DFT results

## In$_{2}$MnO$_{8}$Te (Cmmm)
r2SCAN+U and HSE06 results
largest ω$_{LO}$ among the polar modes: 839 cm-1

## B2AsP (P-4m2)
r²SCAN results
largest ω$_{LO}$ among the polar modes: 766 cm-1

## Cr$_{4}$NiS$_{8}$Zn (F$\bar{4}$3m)
r2SCAN and HSE06 results
largest ω$_{LO}$ among the polar modes: 388 cm-1

## O$_{13}$Sr$_{5}$V$_{3}$ (P6$_{3}$/m)
r2SCAN and HSE06 results
largest ω$_{LO}$ among the polar modes: 916 cm-1

## Cu2MgTiSe4 (I-42m)
r²SCAN results
largest ω$_{LO}$ among the polar modes: 352 cm-1

## CsHg2Br5 (P21/m)
r2SCAN and r2SCAN+rVV10 results
largest ω$_{LO}$ among the polar modes: 254 cm-1

## Al$_{2}$F$_{16}$Sr$_{5}$ (Ccce)
r²SCAN results
remark: has imaginary modes
largest ω$_{LO}$ among the polar modes: 685 cm-1

## double perovskite CoLa$_{2}$O$_{6}$Pt
r2SCAN+U and HSE06 results
largest ω$_{LO}$ among the polar modes: 647 cm-1

## Na$_{2}$B$_{2}$O$_{4}$(OH)$_{4}$·6H$_{2}$O (P$\bar{1}$)
r2SCAN and r2SCAN+rVV10 results
largest ω$_{LO}$ among the polar modes: 3728 cm-1

## Cs$_{2}$H$_{12}$N$_{6}$Sn (P$\bar{3}$)
r2SCAN and r2SCAN+rVV10 results
largest ω$_{LO}$ among the polar modes: 3512 cm-1

## TmAgTe2 (P-421m)
r2SCAN and r2SCAN+rVV10 results
largest ω$_{LO}$ among the polar modes: 167 cm-1

## MgNOSc (P4/mmm)
r²SCAN results
largest ω$_{LO}$ among the polar modes: 714 cm-1

## rhombohedral Al$_{4}$C$_{3}$
r²SCAN results
largest ω$_{LO}$ among the polar modes: 874 cm-1

## CaPtGeO6 (P-31c)
PBEsol+U results
largest ω$_{LO}$ among the polar modes: 638 cm-1

## Mg$_{2}$O$_{8}$SrV$_{2}$ (I4$_{1}$cd)
r²SCAN results
largest ω$_{LO}$ among the polar modes: 948 cm-1

## B$_{2}$CrGaO$_{6}$ (R$\bar{3}$)
r2SCAN+U and HSE06 results
largest ω$_{LO}$ among the polar modes: 1412 cm-1

## GeNb2O6 (Cc)
r²SCAN results
largest ω$_{LO}$ among the polar modes: 925 cm-1

## CdF$_{6}$Pt (R$\bar{3}$)
r²SCAN results
largest ω$_{LO}$ among the polar modes: 636 cm-1

## Fe$_{4}$MgNiO$_{8}$ (R3m)
r2SCAN+U and HSE06 results
largest ω$_{LO}$ among the polar modes: 691 cm-1

## C$_{2}$CaO$_{6}$Sr (Pmc2$_{1}$)
r²SCAN results
largest ω$_{LO}$ among the polar modes: 1610 cm-1

## CsInO$_{7}$P$_{2}$ (P2$_{1}$/c)
r²SCAN results
largest ω$_{LO}$ among the polar modes: 1253 cm-1

## DyLiO$_{2}$ (Pnma)
r²SCAN results
largest ω$_{LO}$ among the polar modes: 708 cm-1

## GaSe (C2/m)
r2SCAN and r2SCAN+rVV10 results
largest ω$_{LO}$ among the polar modes: 295 cm-1

## CaCuS$_{2}$SeY (Cmcm)
r²SCAN results
largest ω$_{LO}$ among the polar modes: 322 cm-1